Computed values

Formula; Space group; System; Functional; Remark; Result
GeAsSe; C2/m; Sb on Se's site; r2SCAN+rVV10 with HSE06 band edges; -; "number of unpaired spins in charge state +1 0.00; number of unpaired spins in charge state 0 1"
Ge3N4; P31c; Nd on Ge's site, site 6c at 0.08 0.51 0; r2SCAN with HSE06 band edges; 4f levels left out; "trap level E_t − E_v (0/-) 1.04 eV; trap depth E_c − E_t (0/-) 2.75 eV"
monoclinic As₂SeS₂; P2₁/c, #14; Sn-for-As substitution (Sn_As), site 4e at 0.29 0.67 0.98; r2SCAN+rVV10 with HSE06 band edges; -; "trap level E_t − E_v (+/0) 0.31 eV; trap depth E_c − E_t (+/0) 1.49 eV; trap level E_t − E_v (0/-) 0.75 eV; trap depth E_c − E_t (0/-) 1.04 eV"
CdSnF6; R-3; In on Cd's site, in the growth that favours it most; r2SCAN with HSE06 band edges; further charges may be stable; formation energy for E_F in the middle of the band gap -1.56 eV
YMnRuSi2; I-4m2; (001) surface, ending in half a plane of Y over Si; r2SCAN; -; on-site magnetic moment μ of the outermost Mn atoms 3.05 μB
(110)-oriented orthorhombic In₄Rh₂Y₅ surface; Pbam, #55; terminated by half a layer of In over Rh and, on the other side, terminated by half a layer of In over In; r2SCAN; -; "averaged surface energy E_surf 1.20 J/m^2; mean direction-averaged surface stress (tensile positive) 0.5 N/m"
(111)-oriented B1 chromium(III) nitride surface; -; terminated by half a layer of Cr over N; r2SCAN; -; on-site magnetic moment μ of the outermost Cr atoms 1.94 μB
hexagonal magnesium boronitride; P6₃/mmc, #194; Be-for-B substitution (Be_B), in the growth that favours it most; r2SCAN with HSE06 band edges; further charges may be stable; formation energy for E_F in the middle of the band gap 1.29 eV
orthorhombic BaCl₂·H₂O; Pnma, #62; N-for-O substitution (N_O); DD-RSH-CAM; -; "trap level E_t − E_v (+/0) 3.42 eV; trap depth E_c − E_t (+/0) 5.21 eV; trap level E_t − E_v (0/-) 4.52 eV; trap depth E_c − E_t (0/-) 4.11 eV"
(010)-oriented orthorhombic Sn₄Pt surface; Ccce, #68; terminated by 2 Sn over Pt; r2SCAN; -; γ_surf 0.44 J/m^2
chalcopyrite silver thioaluminate; I4̄2d, #122; native Al interstitial (Alᵢ); HSE06; further charges may be stable; "trap level E_t − E_v (3+/2+) 1.25 eV; trap depth E_c − E_t (3+/2+) 1.90 eV; trap level E_t − E_v (2+/+) 1.55 eV; trap depth E_c − E_t (2+/+) 1.61 eV; trap level E_t − E_v (+/-) 2.62 eV; trap depth E_c − E_t (+/-) 0.53 eV"
(112̄0)-oriented skutterudite Rh₂Ge₃Se₃ surface; -; terminated by half a layer of Rh₄Ge₂Se₂ over Ge₂Se₂; r2SCAN; -; γ_surf 1.21 J/m^2